Calculated properties

Ca₄ScPd₅ in P4/mmm / DFT-r2SCAN / K0: 68 GPa